Relaxed structures from a DFT study of interstitial O near the interface of monoclinic HfO2(001) on amorphous SiO2

They can include metastable forms and reference structures, such as a clean host or a free molecule. Learned potentials proposed many of the starting structures, and made any amorphous part.

A periodic cell (Hf50O179Si39, charge -1, net moment 1 μB), relaxed in r2SCAN:
268
Lattice="11.4649 0 0 0.1224 11.5557 0 0 0 26.6217" pbc="T T T"
O 10.547 1.811 0.042
O 2.948 8.54 0.01
O 7.997 8.87 0.121
O 1.26 6.674 0.164
O 3.446 11.22 0.164
O 6.133 3.969 0.267
O 0.641 9.245 0.48
O 7.495 0.265 0.621
O 2.808 2.391 0.602
O 9.61 5.231 0.559
O 5.519 6.963 0.65
Hf 5.726 11.369 0.733
Hf 3.609 6.656 0.795
Hf 10.035 8.971 0.967
Hf 0.833 2.146 1.162
Hf 7.719 4.415 1.224
Hf 9.188 0.763 1.381
Hf 4.722 3.078 1.39
Hf 0.158 5.525 1.544
Hf 2.45 10.026 1.519
Hf 6.851 7.928 1.648
O 1.228 0.252 1.802
O 8.352 2.652 1.814
O 3.665 4.877 1.784
O 5.874 9.644 1.903
O 10.668 7.309 1.986
O 5.547 1.397 2.449
O 7.757 6.113 2.442
O 10.155 10.634 2.388
O 0.931 3.728 2.493
O 3.307 8.284 2.529
O 10.84 1.691 2.721
O 8.64 8.613 2.711
O 6.335 3.977 2.825
O 1.651 6.213 2.826
O 3.884 10.909 2.806
O 10.355 5.07 3.219
O 8.187 0.514 3.284
O 3.567 2.793 3.263
O 1.264 9.677 3.261
O 5.898 7.51 3.457
Hf 0.37 11.505 3.641
Hf 7.168 2.238 3.691
Hf 2.643 4.575 3.668
Hf 9.52 6.913 3.688
Hf 4.853 9.283 3.733
Hf 4.004 0.994 4.052
Hf 10.889 3.305 4.115
Hf 1.791 7.878 4.093
Hf 8.688 10.253 4.081
Hf 6.336 5.637 4.157
O 1.962 0.729 4.426
O 8.888 2.995 4.506
O 4.341 5.335 4.489
O 6.673 9.977 4.458
O 11.239 7.514 4.557
O 10.564 10.498 5.041
O 5.896 1.264 5.073
O 1.326 3.583 5.08
O 8.237 5.881 5.102
O 3.66 8.193 5.145
O 11.166 1.42 5.332
O 6.622 3.731 5.389
O 2.079 6.029 5.412
O 8.963 8.338 5.371
O 4.396 10.667 5.36
O 3.616 1.988 5.931
O 10.522 4.342 5.946
O 1.381 8.925 5.909
O 8.299 11.253 5.924
O 5.974 6.56 6.044
Hf 1.604 1.695 6.277
Hf 8.508 4.012 6.33
Hf 10.869 8.58 6.326
Hf 6.299 10.917 6.294
Hf 3.942 6.313 6.365
Hf 9.921 0.373 6.695
Hf 5.34 2.706 6.721
Hf 3.116 9.607 6.73
Hf 0.788 5.023 6.765
Hf 7.717 7.305 6.774
O 2.147 11.401 7.046
O 8.987 2.195 7.134
O 4.383 4.493 7.144
O 6.733 9.083 7.108
O 11.326 6.815 7.229
O 10.895 10.239 7.642
O 6.228 1.005 7.675
O 1.666 3.319 7.705
O 8.587 5.617 7.758
O 4.016 7.92 7.762
O 0.113 1.255 7.95
O 4.794 10.482 7.94
O 7.034 3.587 7.996
O 2.456 5.885 8.04
O 9.363 8.158 8.037
O 8.837 0.042 8.519
O 2.01 9.258 8.503
O 4.298 2.399 8.557
O 11.162 4.669 8.619
O 6.676 6.997 8.684
Hf 7.924 1.833 8.9
Hf 5.677 8.772 8.939
Hf 1.097 11.073 8.873
Hf 3.33 4.176 8.969
Hf 10.241 6.478 9.06
Hf 4.715 0.559 9.286
Hf 0.169 2.859 9.364
Hf 7.11 5.169 9.42
Hf 2.497 7.522 9.447
Hf 9.385 9.796 9.352
O 2.714 0.214 9.674
O 7.398 9.503 9.735
O 9.647 2.396 9.88
O 5.1 4.869 9.858
O 0.53 7.077 9.922
O 11.26 10.09 10.21
O 6.599 0.805 10.263
O 2.027 3.142 10.3
O 8.969 5.339 10.385
O 4.429 7.702 10.394
O 0.464 0.956 10.544
O 7.337 3.259 10.534
O 5.143 10.2 10.518
O 2.826 5.571 10.633
O 9.686 7.883 10.741
O 4.324 1.576 11.085
O 2.111 8.828 11.101
O 8.969 10.935 11.139
O 11.258 3.839 11.262
Hf 2.315 1.184 11.526
O 6.719 6.093 11.527
Hf 9.216 3.599 11.585
Hf 4.711 5.902 11.619
Hf 7.061 10.44 11.607
Hf 0.107 8.243 11.707
Hf 6.136 2.169 11.793
Hf 10.747 11.521 11.833
Hf 3.847 9.454 11.899
Hf 1.553 4.573 12.029
Hf 8.405 7.01 12.388
O 7.524 8.741 12.385
O 3.02 11.126 12.374
O 5.003 3.831 12.466
O 1.452 6.875 12.566
O 11.004 9.827 12.722
O 9.634 1.635 12.821
O 2.536 2.872 12.841
O 7.209 0.653 12.897
O 3.997 7.727 13.024
O 0.694 0.657 13.143
O 7.605 3.061 13.05
O 9.351 4.928 13.074
O 5.463 10.498 13.09
O 10.476 7.066 13.2
O 3.284 5.402 13.254
Si 3.998 3.083 13.528
O 4.773 1.583 13.63
Si 2.703 6.888 13.589
Si 8.241 1.698 13.668
O 0.478 4.777 13.663
Si 10.579 5.566 13.937
Si 5.04 0.03 14.253
O 1.582 9.822 14.28
O 8.04 6.913 14.372
Si 0.837 11.3 14.468
O 3.885 3.583 15.011
O 2.264 7.402 15.07
O 3.94 10.999 15.094
O 10.799 11.07 15.085
O 8.171 1.695 15.295
O 6.137 0.24 15.41
O 8.989 9.14 15.423
O 10.348 5.338 15.53
Si 1.592 8.803 15.555
O 1.547 0.426 15.7
Si 8.243 7.718 15.736
O 11.515 8.691 16.015
Si 10.325 9.812 16.002
Si 6.85 1.408 16.257
Si 2.909 11.121 16.314
O 5.936 2.754 16.412
O 6.818 8.02 16.415
Si 4.554 3.613 16.463
O 2.442 9.6 16.698
O 4.77 5.178 16.787
O 9.086 6.982 16.948
Si 10.26 5.874 17.05
O 3.41 3 17.413
O 0.238 6.49 17.461
O 10.059 10.329 17.497
O 3.392 0.347 17.573
O 4.619 7.762 17.634
O 7.132 0.866 17.75
Si 6.096 8.444 17.779
Si 4.275 6.203 17.943
O 6.198 10.037 17.925
O 2.703 6.056 18.196
Si 3.008 1.738 18.327
O 9.979 4.777 18.254
O 1.426 1.72 18.655
Si 1.227 6.373 18.728
Si 6.897 11.212 18.811
Si 9.931 10.632 19.07
O 5.124 5.752 19.241
O 6.731 7.833 19.152
O 10.648 0.417 19.391
O 8.351 10.773 19.428
O 1.209 7.752 19.548
O 3.915 1.878 19.619
Si 10.717 4.447 19.697
O 0.701 5.172 19.672
Si 0.3 1.501 19.805
O 10.629 9.427 19.918
O 10.952 2.88 19.973
O 5.807 11.532 19.955
Si 6.24 6.589 20.054
O 7.514 5.672 20.381
Si 0.617 8.929 20.45
O 1.704 10.145 20.386
Si 4.774 1.124 20.758
O 9.898 5.009 20.981
O 6.129 2.049 21.091
O 1.081 1.016 21.166
O 5.516 7.038 21.445
O 3.716 11.491 21.419
Si 2.073 11.241 21.529
Si 8.437 5.2 21.622
O 5.322 4.435 21.847
O 0.498 8.453 21.999
O 3.89 1.913 22.106
Si 6.341 3.202 22.191
O 7.85 3.79 22.21
Si 5.046 5.897 22.499
O 8.367 6.33 22.796
O 3.52 6.039 22.966
O 1.631 10.589 22.963
Si 0.712 9.279 23.377
O 5.853 2.556 23.622
Si 4.241 2.312 23.69
O 5.967 5.977 23.825
O 10.737 9.699 23.96
O 3.557 3.68 24.144
Si 7.381 6.69 24.053
O 1.435 5.141 24.204
O 10.375 0.629 24.31
O 11.458 2.929 24.334
Si 3.032 5.206 24.282
O 7.172 8.263 24.269
O 3.524 1.15 24.516
O 1.358 8.362 24.545
O 8.328 10.52 24.542
O 10.435 5.3 24.724
Si 9.889 10.768 24.812
Si 0.27 4.383 24.99
Si 11.313 1.58 25.195
Si 7.332 9.49 25.323
O 8.018 6.07 25.42
O 3.561 5.836 25.639
O 5.97 10.206 25.735
O 1.31 1.164 25.806
Si 9.599 6.137 25.812
O 10.162 7.615 26.016
Si 3.202 1.158 26.129
Si 1.426 8.161 26.15
O 10.049 10.739 26.431
O 4.867 1.556 26.539
O 0.553 4.106 26.587

A periodic cell (Hf50O179Si39), relaxed in r2SCAN:
268
Lattice="11.4649 0 0 0.1224 11.5557 0 0 0 26.6217" pbc="T T T"
O 10.576 1.807 0.037
O 2.951 8.557 0.018
O 8.009 8.873 0.128
O 1.268 6.688 0.176
O 3.465 11.227 0.164
O 6.127 3.978 0.256
O 0.64 9.258 0.467
O 7.487 0.261 0.65
O 2.818 2.398 0.615
O 9.617 5.225 0.565
O 5.529 6.95 0.662
Hf 3.611 6.668 0.804
Hf 5.703 11.346 0.767
Hf 10.044 8.963 0.969
Hf 0.843 2.158 1.168
Hf 7.725 4.418 1.213
Hf 9.22 0.756 1.382
Hf 4.72 3.098 1.408
Hf 0.167 5.529 1.546
Hf 2.449 10.029 1.523
Hf 6.868 7.915 1.651
O 1.234 0.258 1.802
O 8.345 2.64 1.784
O 3.663 4.883 1.788
O 5.882 9.625 1.904
O 10.677 7.31 1.992
O 5.556 1.399 2.444
O 7.768 6.103 2.443
O 10.168 10.632 2.392
O 0.94 3.728 2.502
O 3.311 8.289 2.533
O 10.836 1.693 2.714
O 8.649 8.61 2.714
O 6.341 3.974 2.816
O 1.657 6.215 2.834
O 3.911 10.914 2.786
O 10.367 5.072 3.223
O 8.202 0.517 3.283
O 3.585 2.799 3.275
O 1.274 9.681 3.266
O 5.912 7.508 3.463
Hf 0.373 11.507 3.646
Hf 7.176 2.236 3.693
Hf 2.644 4.582 3.681
Hf 9.528 6.912 3.695
Hf 4.859 9.275 3.737
Hf 4.005 0.991 4.059
Hf 10.897 3.307 4.119
Hf 1.795 7.878 4.102
Hf 8.693 10.251 4.085
Hf 6.342 5.633 4.161
O 1.969 0.729 4.424
O 8.892 3 4.492
O 4.347 5.337 4.489
O 6.676 9.98 4.454
O 11.245 7.517 4.562
O 10.57 10.498 5.045
O 5.901 1.264 5.066
O 1.333 3.582 5.086
O 8.243 5.881 5.103
O 3.666 8.192 5.149
O 11.171 1.419 5.327
O 6.627 3.728 5.384
O 2.085 6.027 5.415
O 8.967 8.339 5.373
O 4.396 10.665 5.356
O 3.62 1.978 5.937
O 10.525 4.338 5.948
O 1.386 8.92 5.922
O 8.302 11.251 5.924
O 5.979 6.554 6.047
Hf 1.607 1.694 6.282
Hf 8.51 4.015 6.33
Hf 10.871 8.58 6.333
Hf 6.302 10.916 6.295
Hf 3.948 6.313 6.369
Hf 9.924 0.374 6.697
Hf 5.344 2.706 6.722
Hf 3.122 9.608 6.736
Hf 0.79 5.022 6.771
Hf 7.72 7.306 6.776
O 2.144 11.397 7.046
O 8.985 2.193 7.127
O 4.382 4.489 7.142
O 6.731 9.081 7.106
O 11.328 6.813 7.232
O 10.897 10.239 7.647
O 6.229 1.003 7.672
O 1.669 3.316 7.708
O 8.588 5.615 7.757
O 4.016 7.918 7.766
O 0.113 1.256 7.948
O 4.794 10.481 7.939
O 7.034 3.587 7.991
O 2.457 5.884 8.043
O 9.365 8.158 8.039
O 8.84 0.043 8.519
O 2.018 9.261 8.522
O 4.305 2.4 8.561
O 11.166 4.67 8.623
O 6.679 6.999 8.686
Hf 7.922 1.832 8.898
Hf 5.678 8.77 8.941
Hf 1.093 11.076 8.876
Hf 3.332 4.172 8.969
Hf 10.241 6.477 9.063
Hf 4.712 0.557 9.287
Hf 0.168 2.857 9.366
Hf 7.109 5.168 9.419
Hf 2.494 7.511 9.447
Hf 9.386 9.797 9.355
O 2.711 0.223 9.669
O 7.399 9.509 9.731
O 9.645 2.399 9.875
O 5.096 4.873 9.857
O 0.525 7.08 9.928
O 11.265 10.084 10.219
O 6.598 0.805 10.263
O 2.03 3.138 10.303
O 8.968 5.338 10.381
O 4.423 7.704 10.4
O 0.462 0.956 10.544
O 7.334 3.259 10.529
O 5.144 10.198 10.518
O 2.821 5.57 10.635
O 9.676 7.887 10.744
O 4.321 1.568 11.09
O 2.109 8.81 11.126
O 8.97 10.936 11.139
O 11.26 3.83 11.27
Hf 2.313 1.183 11.526
O 6.717 6.088 11.525
Hf 9.213 3.599 11.583
Hf 4.711 5.896 11.625
Hf 7.06 10.453 11.602
Hf 0.087 8.255 11.714
Hf 6.135 2.173 11.794
Hf 10.745 11.53 11.841
Hf 3.869 9.439 11.908
Hf 1.562 4.562 12.02
Hf 8.393 7.009 12.387
O 7.504 8.741 12.372
O 3.021 11.108 12.356
O 4.996 3.832 12.464
O 1.452 6.902 12.575
O 10.991 9.835 12.731
O 9.636 1.638 12.825
O 2.534 2.868 12.843
O 7.209 0.658 12.895
O 7.609 3.066 13.044
O 4.011 7.711 13.032
O 0.706 0.647 13.142
O 9.351 4.94 13.061
O 5.459 10.503 13.089
O 3.269 5.398 13.249
O 10.464 7.082 13.207
Si 3.996 3.083 13.535
O 4.775 1.585 13.631
Si 2.71 6.887 13.604
Si 8.24 1.704 13.671
O 0.489 4.824 13.653
Si 10.569 5.58 13.936
Si 5.044 0.034 14.26
O 1.585 9.817 14.282
O 8.008 6.915 14.367
Si 0.845 11.297 14.476
O 3.885 3.594 15.011
O 2.273 7.401 15.08
O 3.942 11.008 15.095
O 10.808 11.07 15.093
O 8.169 1.707 15.296
O 6.149 0.237 15.408
O 9.019 9.118 15.376
O 10.323 5.32 15.516
Si 1.603 8.806 15.566
O 1.554 0.428 15.702
Si 8.24 7.727 15.732
O 11.53 8.694 16.034
Si 10.329 9.803 15.998
Si 6.848 1.414 16.258
Si 2.917 11.128 16.324
O 5.925 2.751 16.409
O 6.834 8.099 16.415
Si 4.545 3.614 16.471
O 2.458 9.604 16.701
O 4.773 5.176 16.8
O 9.069 6.966 16.934
Si 10.24 5.85 17.043
O 3.394 3.002 17.41
O 0.226 6.453 17.437
O 10.007 10.298 17.487
O 3.394 0.358 17.581
O 4.621 7.762 17.61
O 7.13 0.871 17.75
Si 6.081 8.469 17.78
Si 4.271 6.21 17.947
O 6.131 10.067 17.957
O 9.955 4.751 18.24
O 2.697 6.07 18.189
Si 2.982 1.746 18.331
O 1.394 1.714 18.629
Si 1.208 6.331 18.713
Si 6.881 11.231 18.816
O 6.727 7.858 19.144
Si 9.9 10.603 19.063
O 5.117 5.782 19.253
O 10.632 0.379 19.367
O 8.322 10.765 19.428
O 3.869 1.899 19.633
O 0.706 5.096 19.624
O 1.133 7.688 19.561
Si 10.705 4.408 19.676
Si 0.278 1.469 19.786
O 10.566 9.384 19.912
O 5.697 0.03 19.985
O 10.91 2.839 19.966
Si 6.244 6.616 20.054
O 1.634 10.091 20.346
O 7.525 5.704 20.37
Si 0.553 8.882 20.445
Si 4.664 1.118 20.805
O 9.906 5.007 20.96
O 1.069 0.969 21.131
O 6.05 2.058 21.094
O 3.689 11.412 21.29
O 5.533 7.069 21.452
Si 2.076 11.187 21.464
Si 8.444 5.199 21.598
O 5.338 4.469 21.839
O 0.446 8.428 22.004
O 3.906 1.943 22.143
Si 6.337 3.22 22.184
O 7.857 3.776 22.154
Si 5.057 5.924 22.497
O 8.373 6.306 22.8
O 1.649 10.552 22.921
O 3.529 6.056 22.965
Si 0.72 9.265 23.364
O 5.885 2.608 23.637
Si 4.268 2.358 23.678
O 5.965 5.995 23.835
O 10.765 9.698 23.994
Si 7.391 6.683 24.052
O 3.575 3.708 24.187
O 1.447 5.165 24.215
O 10.402 0.631 24.313
O 11.495 2.934 24.335
Si 3.045 5.231 24.285
O 7.195 8.261 24.276
O 3.598 1.185 24.542
O 1.374 8.352 24.538
O 8.345 10.524 24.542
O 10.443 5.292 24.732
Si 9.906 10.775 24.813
Si 0.29 4.39 24.991
Si 11.345 1.583 25.188
Si 7.357 9.489 25.322
O 8.023 6.063 25.427
O 3.566 5.879 25.641
O 6.001 10.225 25.747
O 1.346 1.165 25.799
Si 9.604 6.129 25.813
O 10.165 7.608 26.024
Si 3.191 1.169 26.129
Si 1.434 8.168 26.142
O 10.031 10.758 26.444
O 4.869 1.558 26.579
O 0.569 4.11 26.593

A periodic cell (Hf50O179Si39), relaxed in r2SCAN:
268
Lattice="11.4649 0 0 0.1224 11.5557 0 0 0 26.6217" pbc="T T T"
O 0.563 4.107 0.048
O 10.495 1.883 0.112
O 2.895 8.66 0.079
O 7.955 8.865 0.111
O 3.456 11.342 0.083
O 1.182 6.756 0.189
O 6.172 4.179 0.294
O 2.793 2.318 0.513
O 9.664 5.322 0.519
O 0.603 9.333 0.495
O 7.466 0.278 0.612
Hf 5.693 11.429 0.673
O 5.468 7.034 0.752
Hf 3.557 6.798 0.953
Hf 10.012 9.04 0.974
Hf 0.79 2.252 1.226
Hf 7.777 4.511 1.238
Hf 9.135 0.808 1.402
Hf 4.74 3.21 1.369
Hf 2.417 10.114 1.543
Hf 0.148 5.605 1.578
O 3.628 4.914 1.748
Hf 6.833 8.012 1.673
O 1.201 0.332 1.773
O 8.321 2.707 1.809
O 5.862 9.752 1.88
O 10.645 7.376 1.997
O 5.481 1.465 2.342
O 10.141 10.707 2.397
O 0.922 3.792 2.542
O 7.76 6.185 2.455
O 3.299 8.372 2.56
O 10.825 1.762 2.742
O 8.626 8.686 2.721
O 6.307 4.039 2.817
O 1.695 6.29 2.812
O 3.863 10.982 2.776
O 3.556 2.868 3.224
O 10.336 5.131 3.224
O 8.146 0.572 3.279
O 1.254 9.748 3.265
O 5.896 7.596 3.49
Hf 0.221 0.015 3.655
Hf 7.15 2.311 3.683
Hf 2.63 4.63 3.696
Hf 9.501 6.985 3.707
Hf 4.842 9.366 3.744
Hf 3.979 1.069 4.024
Hf 1.78 7.947 4.126
Hf 8.675 10.317 4.095
Hf 10.867 3.369 4.154
Hf 6.326 5.704 4.169
O 1.944 0.799 4.406
O 8.862 3.049 4.503
O 4.33 5.402 4.473
O 6.662 10.04 4.453
O 11.236 7.565 4.561
O 5.871 1.325 5.025
O 10.555 10.562 5.044
O 1.318 3.646 5.098
O 8.229 5.938 5.111
O 3.655 8.258 5.154
O 11.156 1.478 5.34
O 4.38 10.733 5.348
O 6.606 3.79 5.385
O 2.07 6.087 5.414
O 8.957 8.395 5.375
O 3.6 2.052 5.903
O 1.368 8.979 5.919
O 8.284 11.309 5.924
O 10.503 4.391 5.96
O 5.963 6.599 6.051
Hf 1.597 1.739 6.288
Hf 8.484 4.059 6.349
Hf 10.857 8.62 6.345
Hf 6.285 10.962 6.297
Hf 3.933 6.359 6.379
Hf 9.911 0.42 6.71
Hf 5.323 2.753 6.715
Hf 3.113 9.656 6.745
Hf 0.781 5.066 6.788
Hf 7.708 7.349 6.79
O 2.14 11.447 7.04
O 8.973 2.239 7.133
O 4.371 4.536 7.141
O 6.722 9.127 7.103
O 11.321 6.857 7.236
O 10.883 10.276 7.643
O 6.213 1.049 7.653
O 1.656 3.351 7.709
O 8.578 5.653 7.768
O 4.007 7.955 7.766
O 4.784 10.518 7.933
O 0.101 1.287 7.954
O 7.018 3.626 7.996
O 2.447 5.915 8.044
O 9.354 8.191 8.04
O 8.823 0.076 8.518
O 4.281 2.429 8.541
O 2.008 9.295 8.509
O 11.156 4.702 8.623
O 6.665 7.029 8.685
Hf 7.909 1.868 8.906
Hf 5.666 8.802 8.946
Hf 1.085 11.107 8.881
Hf 3.321 4.204 8.979
Hf 10.229 6.508 9.076
Hf 4.702 0.593 9.286
Hf 0.159 2.889 9.374
Hf 7.099 5.201 9.439
Hf 9.38 9.831 9.36
Hf 2.491 7.55 9.459
O 2.705 0.246 9.667
O 7.393 9.521 9.734
O 9.635 2.425 9.871
O 5.094 4.88 9.87
O 0.528 7.093 9.925
O 11.258 10.119 10.206
O 6.588 0.83 10.252
O 2.022 3.166 10.3
O 8.963 5.362 10.396
O 4.428 7.724 10.398
O 7.326 3.282 10.539
O 5.133 10.22 10.514
O 0.457 0.981 10.556
O 2.829 5.59 10.644
O 9.689 7.897 10.742
O 4.313 1.605 11.077
O 2.106 8.826 11.115
O 8.965 10.95 11.14
O 11.249 3.855 11.263
Hf 2.311 1.19 11.534
O 6.713 6.106 11.529
Hf 9.208 3.609 11.592
Hf 4.706 5.903 11.642
Hf 7.058 10.446 11.608
Hf 0.11 8.233 11.723
Hf 6.125 2.183 11.801
Hf 10.749 11.524 11.845
Hf 3.853 9.446 11.905
Hf 1.55 4.576 12.036
Hf 8.409 7.015 12.395
O 7.531 8.751 12.389
O 3.016 11.121 12.354
O 5 3.837 12.509
O 1.458 6.857 12.575
O 10.991 9.818 12.714
O 9.632 1.639 12.817
O 2.529 2.869 12.842
O 7.201 0.655 12.885
O 3.998 7.695 13.017
O 7.602 3.061 13.054
O 9.35 4.925 13.082
O 5.451 10.485 13.084
O 0.689 0.628 13.169
O 10.482 7.057 13.203
O 3.281 5.372 13.285
O 4.772 1.576 13.615
Si 3.98 3.078 13.555
Si 2.706 6.863 13.603
Si 8.237 1.693 13.662
O 0.476 4.763 13.665
Si 10.581 5.556 13.947
Si 5.021 0.021 14.241
O 1.577 9.779 14.282
O 8.06 6.893 14.371
Si 0.821 11.253 14.484
O 3.815 3.466 15.072
O 2.277 7.364 15.085
O 3.909 11.013 15.073
O 10.776 10.995 15.071
O 8.166 1.671 15.287
O 6.133 0.2 15.387
O 10.371 5.316 15.539
Si 1.603 8.765 15.564
O 8.971 9.066 15.562
O 1.511 0.366 15.74
Si 8.223 7.626 15.782
O 11.529 8.633 16.029
Si 10.34 9.757 16.035
Si 6.849 1.358 16.241
Si 2.905 11.087 16.322
O 5.925 2.69 16.433
O 6.765 7.864 16.412
Si 4.53 3.53 16.507
O 2.471 9.556 16.692
O 4.735 5.105 16.785
O 9.011 6.834 16.994
Si 10.222 5.766 17.083
O 3.453 2.931 17.545
O 10.172 10.345 17.517
O 3.431 0.294 17.575
O 0.141 6.455 17.57
O 4.558 7.673 17.635
O 7.147 0.769 17.716
Si 6.048 8.32 17.767
Si 4.206 6.116 17.938
O 6.203 9.916 17.853
O 9.979 4.587 18.219
O 2.631 5.971 18.159
Si 3.022 1.633 18.4
O 1.437 1.572 18.707
Si 6.935 11.071 18.719
Si 1.179 6.224 18.779
Si 9.947 10.509 19.095
O 6.655 7.723 19.162
O 5.023 5.653 19.254
O 8.354 10.632 19.374
O 10.641 0.254 19.59
O 0.697 4.948 19.642
O 3.901 1.708 19.739
Si 10.701 4.25 19.673
O 1.177 7.503 19.749
Si 0.344 1.331 19.891
O 10.521 9.19 19.873
O 1.37 10.131 19.887
O 5.873 11.379 19.897
O 10.955 2.7 20.019
Si 6.174 6.46 20.045
O 7.436 5.507 20.329
Si 0.532 8.799 20.412
O 2.68 10.239 20.528
Si 4.884 0.899 20.725
O 9.845 4.849 20.92
O 1.226 0.932 21.225
O 6.021 1.869 21.321
O 5.492 6.87 21.468
Si 8.39 5.075 21.561
Si 2.438 11.378 21.729
O 3.868 0.31 21.877
O 5.243 4.245 21.968
O 0.591 8.621 22.012
O 7.796 3.694 22.217
Si 6.299 3.073 22.34
Si 5.062 5.748 22.553
O 8.37 6.273 22.681
O 3.575 5.881 23.108
O 1.835 10.656 23.069
Si 0.813 9.411 23.403
O 6.027 2.433 23.815
O 6.054 5.856 23.827
Si 7.438 6.642 23.976
O 10.847 9.897 23.951
O 10.112 0.754 24.342
O 1.74 4.693 24.346
O 7.132 8.197 24.252
O 11.257 3.017 24.413
Si 3.248 5.197 24.549
O 8.317 10.421 24.492
O 3.504 1.461 24.582
O 1.361 8.428 24.569
O 10.746 5.534 24.754
Si 9.835 10.805 24.806
Si 4.808 2.433 24.86
O 4.182 3.912 24.897
Si 0.364 4.387 25.061
Si 11.092 1.652 25.213
O 8.173 6.048 25.297
Si 7.297 9.439 25.293
O 1.121 1.091 25.681
O 3.468 6.228 25.714
O 5.963 10.227 25.704
Si 9.712 6.241 25.771
Si 2.759 1.114 25.98
O 10.156 7.756 25.991
Si 1.397 8.238 26.173
O 5.23 1.847 26.334
O 9.996 10.798 26.425
